Computed values

Calculations on NaLiSrSe₂ (P3m1) with r2SCAN+rVV10 yield a mixing enthalpy with respect to P3̄m1 Li₂SrSe₂ and P3̄m1 Na₂SrSe₂ of 28.43 meV/atom.